Computed values

Compound & Space group & Functional & Result \\
\hline
MgPt$_6$Pd intermetallic & Fm$\bar{3}$m & DFT (PBEsol) & shear modulus (Hill average) 79.51 GPa; Young's modulus (Hill average) 215.0 GPa; elastic constant C11 315.3 GPa; elastic constant C12 205.6 GPa; elastic constant C44 102.0 GPa; Poisson's ratio (Hill average) 0.352 \\
Zn$_2$TiSe$_2$S$_2$ & Fmm2 & PET-OMat-S (machine-learned potential) & shear modulus (Hill average) 16.84 GPa; Young's modulus (Hill average) 43.20 GPa; Poisson's ratio (Hill average) 0.283; longitudinal speed of sound in a polycrystal 3.760 km/s; transverse speed of sound in a polycrystal 2.069 km/s; elastic Debye temperature 237.5 K \\
radium strontium sulfide (Ra$_3$SrS$_4$) & Cmmm & PET-MAD-S 1.6 (machine-learned potential) & shear modulus (Hill average) 26.42 GPa; Young's modulus (Hill average) 67.09 GPa; Poisson's ratio (Hill average) 0.270; longitudinal speed of sound in a polycrystal 3.900 km/s; transverse speed of sound in a polycrystal 2.190 km/s; elastic Debye temperature 224.7 K \\
potassium gallium scandium oxide (K$_2$GaScO$_4$) & P2/m & MACE-MPA-0 (machine-learned potential) & shear modulus (Hill average) 52.47 GPa; Young's modulus (Hill average) 133.9 GPa; Poisson's ratio (Hill average) 0.276; longitudinal speed of sound in a polycrystal 6.530 km/s; transverse speed of sound in a polycrystal 3.633 km/s; elastic Debye temperature 507.0 K \\
EuSrSb$_2$As$_2$ & Pm & MACE-MPA-0 (machine-learned potential) & shear modulus (Hill average) 19.66 GPa; Young's modulus (Hill average) 49.58 GPa; Poisson's ratio (Hill average) 0.261; longitudinal speed of sound in a polycrystal 3.123 km/s; transverse speed of sound in a polycrystal 1.777 km/s; elastic Debye temperature 193.4 K \\
CdLa2PbO6 & R3 & MACE-MPA-0 (machine-learned potential) & shear modulus (Hill average) 33.07 GPa; Young's modulus (Hill average) 88.58 GPa; elastic constant C11 173.8 GPa; elastic constant C12 104.0 GPa; elastic constant C13 61.96 GPa; elastic constant C33 92.87 GPa \\
PbCaS2 & R-3m & MACE-MPA-0 (machine-learned potential) & shear modulus (Hill average) 32.23 GPa; Young's modulus (Hill average) 80.68 GPa; elastic constant C11 92.82 GPa; elastic constant C12 28.17 GPa; elastic constant C13 38.03 GPa; elastic constant C33 93.59 GPa \\
zirconium tungsten carbide (Zr$_2$WC$_2$) & R3m & PET-OMat-S (machine-learned potential) & shear modulus (Hill average) 114.7 GPa; Young's modulus (Hill average) 290.6 GPa; elastic constant C11 384.9 GPa; elastic constant C12 106.1 GPa; elastic constant C13 130.5 GPa; elastic constant C33 364.5 GPa \\
InGa$_3$P$_2$Sb$_2$ & R3m & DFT (PBEsol) & shear modulus (Hill average) 31.96 GPa; Young's modulus (Hill average) 81.12 GPa; elastic constant C11 103.8 GPa; elastic constant C12 34.52 GPa; elastic constant C13 30.96 GPa; elastic constant C33 128.0 GPa \\
Ba$_2$GaO$_3$Cl & P4/nmm & MACE-MPA-0 (machine-learned potential) & shear modulus (Hill average) 35.37 GPa; Young's modulus (Hill average) 89.37 GPa; elastic constant C11 108.3 GPa; elastic constant C12 68.56 GPa; elastic constant C13 35.96 GPa; elastic constant C33 84.44 GPa \\
Cs3Au2I & Immm & DFT (PBEsol) & shear modulus (Hill average) 4.42 GPa; Young's modulus (Hill average) 11.53 GPa; Poisson's ratio (Hill average) 0.304; longitudinal speed of sound in a polycrystal 1.740 km/s; transverse speed of sound in a polycrystal 0.923 km/s \\
HgGeO3 & R-3c & DFT (PBEsol) & shear modulus (Hill average) 91.70 GPa; Young's modulus (Hill average) 237.1 GPa; highest zone-centre vibration of the computed cell 681.0 cm⁻¹; Poisson's ratio (Hill average) 0.293; longitudinal speed of sound in a polycrystal 5.615 km/s; transverse speed of sound in a polycrystal 3.040 km/s \\
barium magnesium platinum oxide (BaMgPtO$_3$) & C2/m & DFT (PBEsol) & shear modulus (Hill average) 43.94 GPa; Young's modulus (Hill average) 114.5 GPa; Poisson's ratio (Hill average) 0.303; longitudinal speed of sound in a polycrystal 4.491 km/s; transverse speed of sound in a polycrystal 2.386 km/s \\
Hf$_2$RhAl$_3$ intermetallic & R$\bar{3}$m & MACE-MPA-0 (machine-learned potential) & shear modulus (Hill average) 79.37 GPa; Young's modulus (Hill average) 199.7 GPa; elastic constant C11 233.8 GPa; elastic constant C12 84.86 GPa; elastic constant C13 90.19 GPa; elastic constant C33 241.7 GPa \\
Cs2K3ClI4 & Immm & MACE-MPA-0 (machine-learned potential) & shear modulus (Hill average) 4.98 GPa; Young's modulus (Hill average) 12.85 GPa; highest zone-centre vibration of the computed cell 135.9 cm⁻¹; Poisson's ratio (Hill average) 0.290; longitudinal speed of sound in a polycrystal 2.309 km/s; transverse speed of sound in a polycrystal 1.256 km/s \\
nickel zinc telluride (NiZnTe) & F$\bar{4}$3m & MACE-MPA-0 (machine-learned potential) & shear modulus (Hill average) 26.41 GPa; Young's modulus (Hill average) 71.25 GPa; elastic constant C11 113.7 GPa; elastic constant C12 61.11 GPa; elastic constant C44 26.48 GPa; Poisson's ratio (Hill average) 0.349 \\